First-principles data

Compound; Space group; Method; Zr 4d orbital occupancy per atom; Barycentre of the filled part of the Zr 4d band referenced to the Fermi energy [eV]; Au 5d orbital occupancy per atom; Barycentre of the filled part of the Au 5d band referenced to the Fermi energy [eV]; Al 3p orbital occupancy per atom; Barycentre of the filled part of the Al 3p band referenced to the Fermi energy [eV]
ZrAuAl; P-6m2; r2SCAN; 3.1; -2.06; 9.5; -5.42; 2.5; -2.85